monoclinic Ba₃Sr₃P₄O₁₆ (C2/m, #12), Cl at the O position (site 1 of 6), 1 in every 16 substituted
functional: HSE06@PBE
remark: doubtful
computed largest eigenvalue gap in the neighborhood of the Fermi level: 2.392 eV